ZrSn2S6, Sb substituting for Sn in a sheet, 1 in 6 by PET-OMat-S+D3(BJ) (machine-learned potential) → substitution energy 0.8 eV
MgZnO2 (space group P3m1, #156), F_O (site 6 of 6), substituted fraction x = 1/18 by GGA-PBE (remark: doubtful: it includes the strain energy of another functional's geometry) → substitution energy 0.2 eV
Y2Sc2InN5 (space group R3m), Hg substituting for In, 1 in 4 by r²SCAN (remark: doubtful) → substitution energy 3.6 eV
WMoGe2Si2 (space group Cmmm, #65), Al_Ge, substituted fraction x = 1/12 by SevenNet-0 (machine-learned potential) → substitution energy -0.6 eV
MgHgIn4S8 (space group F-43m, #216), Zn_Hg, substituted fraction x = 1/4 by GGA-PBEsol → substitution energy -1.0 eV
Re2Al (space group I4/mmm, #139), Mn_Re, substituted fraction x = 1/18 by revPBE (remark: doubtful: it includes the strain energy of another functional's geometry) → substitution energy 0.2 eV
Ru2Al3 (space group I4/mmm, #139), In_Al (next to 9 Al and 5 Ru), substituted fraction x = 1/27 by PET-MAD-S 1.6 (machine-learned potential) → substitution energy 1.8 eV
TiSnS4 (space group P3m1, #156), Bi_Sn, substituted fraction x = 1/4 by DFT-LDA (remark: doubtful: it includes the strain energy of another functional's geometry) → substitution energy 1.7 eV
In3GaSe3S (space group P3m1, #156), Sb_Se (site 1 of 3), substituted fraction x = 1/12 by PBE+D3 (remark: doubtful: it includes the strain energy of another functional's geometry) → substitution energy 2.1 eV
boron subarsenide (B6As), Ge_B (next to 6 B), substituted fraction x = 1/24 by RPBE+D3 (remark: doubtful: it includes the strain energy of another functional's geometry) → substitution energy 3.0 eV
Sn2S3Se (space group P2/m, #10), Bi_Se, substituted fraction x = 1/4 by MACE-MPA-0 (machine-learned potential) (remark: doubtful: it includes the strain energy of another functional's geometry) → substitution energy 1.5 eV
Al4PAs2Sb (space group Pm, #6), Te_Sb, substituted fraction x = 1/4 by LAK (remark: doubtful: it includes the strain energy of another functional's geometry) → substitution energy 0.8 eV